Calculated properties

Calculations on gaseous TeH(OEt)⁻ (doublet, anion of: ethoxohydridotellurium) with ωB97X-D3(BJ) yield a zero-point energy of 2.012 eV.
Calculations on a polar o-phase (Pca21) ZrO2 (001) film with 6 layers of metal ions and vacuum on both sides (biaxially strained by -1.5%, bare surfaces, polar axis [001], surface polarity assigned as cut) with one-shot HSE06 on r²SCAN+rVV10 orbitals and geometries (remark: not checked against measurements; the film left that phase as it relaxed, and what it became depends on the search) yield a surface excess energy per unit area, averaged over both sides and referenced to the equally strained crystal of 1.408 J/m^2 and an energy with respect to strain-free monoclinic bulk (P21/c) of 460.0 meV per cation.
With PBEsol, we obtain for interstitial O at the coincidence interface of tetragonal MoSi2(110) with Ti(0001) (one solute atom per 0.71 nm², with Ti strained 2.8% and 2.5% to fit a 4:9 surface-cell match at 0.1° rotation) (remark: the same calculation in r2SCAN missed its lab check; an idealized interface, with no sites tried inside the Ti; the conductor would break within itself first) a free-surface minus interface segregation energy per solute atom (Rice-Wang, negative = embrittling), with the solute on the MoSi2 fracture surface of 1.20 eV.
With rev-vdW-DF2, we obtain for the C2H4 adlayer on the Si-terminated RhSi(011) surface (MnP-type structure, axes b < a < c) (periodic surface cell of 1.58 square nanometres) (remark: a forced packing, past saturation) a WF at 6.3 per nm² of 4.01 eV, a mean atoms-in-molecules (Bader) net charge per adsorbate at 6.3 per square nanometre of -0.60 e, a WF at 7.6 per nm² of 4.00 eV and a mean atoms-in-molecules (Bader) net charge per adsorbate at 7.6 per square nanometre of -0.57 e.
Calculations on *CH3NH2 → *CH3NH + *H on NiSi2(111) (Si-terminated) with optB88-vdW//rev-vdW-DF2 (remark: the same calculation in rev-vdW-DF2 missed its lab check) yield an energy barrier for the surface reaction from the adsorbed initial state of 0.93 eV and a transition-state energy relative to the gas-phase reactant of -0.15 eV.
With ωB97M-V/SMD//B3LYP-D4, we obtain for aqueous-phase Si–O bond scission by HF + H3O⁺ in the SiO2 model cluster Si(OH)F2-OSi(OH)3 (with 3 extra water molecules treated explicitly, 1 mol L⁻¹ preassembled etchant, via an associative pathway) (remark: this method missed its lab check) a ΔE_elec of the product complex vs. separated reactants of -58.5 kJ/mol.
Calculations on the electron-induced heterolytic cleavage TaO2Cl → TaO2⁺ + Cl⁻ in the gas phase with B2GP-PLYP-D3(BJ)//ωB97X-D3(BJ) (remark: not checked against measurements) yield a thermochemical threshold at 0 K of 9.61 eV.
With HSE06, we obtain for O_i in a-Ga-Zn-O (Ga:Zn = 5:1) (where at net charge 0 the defect is a peroxide dumbbell, its two O ends bound to Ga at 2.06/2.07 Å and 1.93/2.06 Å respectively) (remark: a learned potential made the glass; not checked against measurements, and a related check on crystals missed; a single hole may be bound too weakly; one site in one model) an effective correlation energy U_eff of -1.18 eV.